Computed values

[B3LYP-D4/C-PCM] first saddle point on the reaction path for Si–O bond rupture by HF in water-solvated Si(OSiH₃)F₂-OSiH₃ (cluster model for SiO₂), 4 further explicit waters, etchant at 1 mol/L, associative path; at this point: Si-F forms: Si–O_LG distance (LG: leaving group) = 1.612 Å, imaginary frequency magnitude = 156 1/cm, internuclear distance of the nascent Si–F bond = 2.289 Å, angle between the incoming and leaving groups at the reaction center = 82 deg
[B3LYP-D4/C-PCM] fourth transition state in the aqueous cleavage of the Si-O bond of SiF3-OSi(OH)3 (a cluster model of SiO2) by H3PO4, 3 further explicit waters, etchant at 1 mol/L, associative path; at this point: H transfer: Si–O_LG distance (LG: leaving group) = 1.963 Å, imaginary frequency magnitude = 361 1/cm
[B3LYP-D4/C-PCM] fourth transition state in the aqueous cleavage of the Si-O bond of SiF3-OB(OH)3⁻ (a cluster model of borosilicate glass) by OH⁻, 3 further explicit waters, etchant at 1 mol/L, associative path; at this point: Si-O breaks (remark: continuum solvation is poor at so high a charge): Si–O_LG distance (LG: leaving group) = 2.532 Å, imaginary frequency magnitude = 92 1/cm
[B3LYP-D4/C-PCM] first transition state in the aqueous cleavage of the Si-O bond of SiH(OSiH3)2-OSiH3 (a cluster model of hydrogen silsesquioxane) by water (helped by H3PO4), 3 further explicit waters, etchant at 1 mol/L, associative path; at this point: Si-O forms: Si–O_LG distance (LG: leaving group) = 1.658 Å, imaginary frequency magnitude = 76 1/cm, internuclear distance of the nascent Si–O bond = 2.264 Å, angle between the incoming and leaving groups at the reaction center = 85 deg
[B3LYP-D4/C-PCM] the second intermediate in the aqueous cleavage of the Si-O bond of Si(OSiH3)3-OH (a cluster model of SiO2) by two HF, 3 further explicit waters, etchant at 1 mol/L, its parts already together, associative path; at this point: adduct: Si–O_LG distance (LG: leaving group) = 1.863 Å, new Si–F bond length = 1.724 Å, entering group–reaction centre–leaving group bond angle = 178 deg
[ωB97X-D3(BJ)] gas-phase formation of SiHCl₂OCH₃ and H₂ from SiH₂Cl₂ and CH₃OH by protonolysis: Si-O distance (new bond, first product) = 1.62 Å, Mayer bond order (MBO) of the newly formed Si–O bond in the first product = 1.26, Hirshfeld charge q(Si) in the first product = 0.41 e, distance between the two newly bonded H atoms in the second product = 0.76 Å, order of the new H–H bond in the second reaction product from Mayer analysis = 1.00
[B3LYP-D4/C-PCM] second saddle point along the reaction path for Si–O bond rupture by HF in water-solvated Si(OH)F₂-OSi(OH)₃ (cluster model for SiO₂), 3 further explicit waters, etchant at 1 mol/L, associative path; at this point: H transfer: Si–O_LG distance (LG: leaving group) = 1.826 Å, imaginary frequency magnitude = 580 1/cm
[B3LYP-D4/C-PCM] third transition state in the aqueous cleavage of the Si-O bond of Si(OSiH3)2(OH)-OSiH3 (a cluster model of SiO2) by H2O2 (keeping its O-O bond), 3 further explicit waters, etchant at 1 mol/L, associative path; at this point: Si-O breaks: Si–O_LG distance (LG: leaving group) = 2.272 Å, imaginary frequency magnitude = 118 1/cm
[B3LYP-D4/C-PCM] the fourth transition state in the aqueous cleavage of the Si-O bond of Si(NH2)2(OH)-OSiH3 (a cluster model of silicon oxynitride) by HF2⁻, 3 further explicit waters, etchant at 1 mol/L, associative path; at this point: Si-O breaks: Si–O_LG distance (LG: leaving group) = 2.751 Å, imaginary frequency magnitude = 134 1/cm
[B3LYP-D4/C-PCM] intermediate in the aqueous cleavage of the Si-O bond of Si(OH)3-OH by HF2⁻, no further explicit waters, etchant at 1 mol/L, associative path; at this point: adduct: Si–O_LG distance (LG: leaving group) = 1.682 Å, new Si–F bond length = 1.753 Å, entering group–reaction centre–leaving group bond angle = 91 deg
[B3LYP-D4/C-PCM] the second transition state in the aqueous cleavage of the Si-O bond of Si(CH3)2(OH)-OSiH3 (a cluster model of a low-k organosilicate) by F⁻, 3 further explicit waters, etchant at 1 mol/L, associative path; at this point: Si-O breaks: Si–O_LG distance (LG: leaving group) = 2.291 Å, imaginary frequency magnitude = 129 1/cm
[B3LYP-D4/C-PCM] first transition state (TS1) for aqueous Si-O scission in the SiO₂ model cluster Si(OSiH₃)(OH)₂-OH by HF in the presence of H₃O⁺, 3 further explicit waters, etchant at 1 mol/L, its parts already together, associative path; at this point: Si-F forms and 3 H transfers: Si–O_LG distance (LG: leaving group) = 1.702 Å, imaginary frequency magnitude = 184 1/cm, internuclear distance of the nascent Si–F bond = 2.209 Å, angle between the incoming and leaving groups at the reaction center = 174 deg
[B3LYP-D4/C-PCM] third transition state in the aqueous cleavage of the Si-O bond of Si(CH(CH3)2)(OH)2-OSiH3 (a cluster model of a low-k film or a silane's monolayer) by HF, 3 further explicit waters, etchant at 1 mol/L, associative path; at this point: Si-O breaks: Si–O_LG distance (LG: leaving group) = 2.341 Å, imaginary frequency magnitude = 114 1/cm
[B3LYP-D4/C-PCM] the first transition state in the aqueous cleavage of the Si-O bond of SiF3-OPO(OH)2 (a cluster model of phosphosilicate glass) by water (helped by H3PO4), 3 further explicit waters, etchant at 1 mol/L, associative path; at this point: Si-O forms: Si–O_LG distance (LG: leaving group) = 1.615 Å, imaginary frequency magnitude = 115 1/cm, internuclear distance of the nascent Si–O bond = 2.347 Å, angle between the incoming and leaving groups at the reaction center = 82 deg
[B3LYP-D4/C-PCM] second intermediate in the aqueous cleavage of the Si-O bond of Si(OH)2F-OH by HF with H3O⁺, 3 further explicit waters, etchant at 1 mol/L, its parts already together, associative path; at this point: adduct: Si–O_LG distance (LG: leaving group) = 1.865 Å
[B3LYP-D4/C-PCM] fourth transition state in the aqueous cleavage of the Si-O bond of SiF3-OSi(OSiH3)3 (a cluster model of SiO2) by acid hydrolysis with H3O⁺, 3 further explicit waters, etchant at 1 mol/L, associative path; at this point: Si-O breaks: Si–O_LG distance (LG: leaving group) = 2.116 Å, imaginary frequency magnitude = 74 1/cm